Compound; Symmetry; Method; Result
orthorhombic Ca2LaAg4; Immm; r2SCAN meta-GGA; "average Bader volume per Ca atom 16.3 Å3; average Bader volume per La atom 24.6 Å3; average Bader volume per Ag atom 31.4 Å3"
YSc2Fe; P21/m; r2SCAN meta-GGA; magnetic moment per atom 0.00 μB per atom
Au2Ge2Bi; I4/mmm; r2SCAN meta-GGA; "bandwidth of hyperbolic dispersion 0.00 eV; mean interband ε″ (800–2500 nm) 68"
Na2Pr4O2Cl9; P21/m; r2SCAN meta-GGA; "B/G 2.13; longitudinal wave speed c_L 3.87 km/s; sound velocity v_T (shear mode) 2.08 km/s; mean sound velocity v_m 2.32 km/s; Debye temp. 236 K; minimum lattice thermal conductivity κ_min 0.52 W m⁻¹ K⁻¹"
monoclinic Cs3AsO3S; P21/m; r²SCAN+rVV10; cell volume per atom 25.2 Å3/atom
tetragonal BaCu4TiO(PO4)4; P4/nmm; r²SCAN+U; computed smallest valence-to-conduction band separation at the same k-point 2.48 eV
monoclinic C14H12F2MgO6; P21/c; r²SCAN+rVV10; "hole DOS mass m_dh 17 mₑ; effective DOS N_v (T = 300 K) 1.7e+21 cm^-3; energy offset between the first and second valence bands 0.00 eV"
Zr12CuAl3; P4/mmm; r2SCAN meta-GGA; "ε′(633 nm) -4.3; absorptive part ε_2 of the complex permittivity for 633 nm light 21"
Cu2InGaS4; I-42m; r²SCAN shifted to the HSE06 gap; "n(0) 2.63; optical permittivity ε_opt 6.90; index of refraction n for 589 nm light 2.79; birefringence Δn at long wavelengths 0.082; Δn at 589 nm 0.166; threshold energy for direct absorption of 1 per micrometer 1.46 eV"
monoclinic La3GaP; C2/m; r²SCAN+rVV10; "Ga 4p orbital occupancy per atom 2.2; Ga 4p-band center vs. E_F (occupied states) -1.11 eV; P 3p orbital occupancy per atom 3.7; P 3p-band center vs. E_F (occupied states) -2.60 eV"
rhombohedral Ag6Ga2Al3; R-3m; r2SCAN meta-GGA; "zz component of the Ga electric-field-gradient tensor in its principal axis system -3.70 ×10²¹ V/m²; asymmetry parameter of the electric field gradient at Ga 0.00; modulus of the gallium nuclear quadrupole coupling e²Qq/h 15.3 MHz; Ga NQR frequency ν_NQR (highest line) 7.64 MHz"
tetragonal K2Eu2BiSb; P4mm; r²SCAN+rVV10 shifted to the HSE06 gap; "n(0) 2.54; optical permittivity ε_opt 6.47; index of refraction n for 589 nm light 2.27; birefringence Δn at long wavelengths 0.220; Δn at 589 nm 0.292; threshold energy for direct absorption of 1 per micrometer 1.47 eV"